Calculated properties

Within DFT-PBE, Y2CrMnO6 (P-6m2, no. 187) (biaxially strained by -1.2% in the (10-10) plane) is found to have a density of states within about 0.2 eV of the Fermi level of 0.246 states/eV per atom, a spin polarisation near the Fermi level of 99.91 %, a largest spin moment on one atom of 3.601 μB, an energy relative to the unstrained cell of 2.889 meV/atom and a mean in-plane stress, positive in tension of -2.863 GPa.